Simulation summary

Fr4CuBr3 (Cmmm) was studied in DFT (PBEsol), where its volume equals 48.9 Å³/atom.

Within PET-MAD-S 1.6 (machine-learned potential), MoRh2Al3 (P4/mmm) is found to have a volume of 13.9 Å³/atom.